Calculated properties

Task: estimate the HSE06-D3(BJ)//r2SCAN+rVV10 result for the etch step (*O)2SiF2 + HCl(g) → (*O)SiClF2 + *OH (HCl breaking the Si-O back bond) on α-quartz SiO2(0001) with a surface F density of 9.7 nm⁻² (1.44 nm² cell) (remark: one edge is a state of the slab's back).
Answer: calculated E_gap (thin slab, incl. surface states, before reaction) 7.75 eV, slab HOMO energy vs. vacuum before the reaction step -10.33 eV, lowest unoccupied orbital energy of the initial slab on the absolute vacuum scale -2.58 eV, calculated thin-slab energy gap at the reaction saddle point, taking surface states into account 6.29 eV and calculated E_g of the thin slab with adsorbed products, surface states included 7.29 eV